Within DD-RSH-CAM, the Cl(Se) defect in MgZn₇Se₈ (F4̄3m, cubic) (ordered alloy, 16e site, 3 Zn + 1 Mg neighbours at a mean 2.47 Å) is found to have a r_min(Cl–Mg), charge state q = +1 of 2.42 Å and a Cl off-site displacement, q = +1 of 0.02 Å.